lanthanum silver aluminum germanide (La$_{3}$AgAl$_{3}$Ge$_{2}$) (space group #189) by GGA-PBEsol -> single-crystal elastic constant C33 144.7 GPa, single-crystal elastic constant C44 69.13 GPa, ν$_{H}$ 0.290, polycrystalline longitudinal sound velocity 4.486 km/s, polycrystalline shear wave velocity 2.440 km/s, elastic Debye temperature θ$_{D}$ 286.9 K
scandium hafnium phosphide (Sc$_{3}$Hf$_{5}$P$_{8}$) (space group #166) by GGA-PBEsol -> single-crystal elastic constant C33 204.7 GPa, single-crystal elastic constant C44 112.6 GPa, ν$_{H}$ 0.250